DFT results

compound & case & functional & length of the new H-Ge bond in the product [Å] \\
\hline
otherwise bare Ge(001)-(2×1) & reaction C(CH3)3* → H* + CH2C(CH3)2(g) (β-hydride elimination; the group's β H atom goes to a surface Ge atom that is two bonds from its site) at the two atoms of one dimer (Ge-C(CH3)3 and Ge-H), 2.56 nm² cell & r2SCAN+rVV10 & 1.55 \\